First-principles data

- thallium indium fluoride TlInF2 in Imma, No. 74: rVV10 ΔE_f -1.81 eV per atom
- Pb2TeI2 in R-3m, No. 166: r2SCAN+rVV10+SOC atomic volume 38.9 A^3/atom
- beta-LiAl, (110)-plane biaxial strain: +1.5%: DFT-r2SCAN density 1.721 g cm⁻³, mean nearest-neighbour distance 2.751 Å, shortest Al–neighbor distance in the first coordination shell 2.752 Å, distance from Al to its farthest first-shell neighbor 2.789 Å, lattice strain perpendicular to the (110) planes -0.378 % [expt.: unstrained LiAl (δ, cubic, Fd-3m): density = 1.725 g/cm³]
- intermetallic W3Ag in Cmmm, No. 65: DFT-r2SCAN atomic volume 16.2 A^3/atom
- BaMn2Sb2 in I4/mmm, +3% uniaxial strain along [100], other dimensions held: DFT-HSE06 (remark: not the ground state) net magnetic moment μ 1.98 Bohr magnetons per atom
- tantalum vanadium nitride TaV2N3 in P4/mmm, No. 123, at the lattice parameters of TaNb2N3: DFT-PBEsol mean nearest-neighbour distance 2.095 Å, mean distance d_avg of the 4 nearest atoms from the V site 2.116 Å
- GeO2 in I4_1/amd, No. 141: DFT-r2SCAN compression modulus 200 GPa [expt.: GeO2 (rutile, P42/mnm): bulk modulus = 257.6 GPa (ultrasonics)]
- 2H-SnS2, +1.6% biaxial strain parallel to (10-10), zero out-of-plane strain: CHGNet 0.3.0+D3(BJ) (machine-learned potential) ΔE vs. the undeformed cell 2.656 meV/atom, ⟨σ_∥⟩ (tension positive) 1.058 GPa
- TaMo2CN2 in Cm, No. 8: DFT-PBEsol lowest optical phonon frequency at Γ (imaginary shown as negative) 198.6 cm-1, electron-phonon coupling parameter 0.370, mean free path of electrons at 300 K 8.316 nm
- AlAsGeSe in P3m1, No. 156: rSCAN calculated energy band gap 1.18 eV
- Zr3CN2 in P-62m: WC (remark: doubtful: it includes the strain energy of another functional's geometry) ΔE_f -1.11 eV per atom
- K2AcSbS4 in P2/m, No. 10: mBEEF atomic volume 28.8 A^3/atom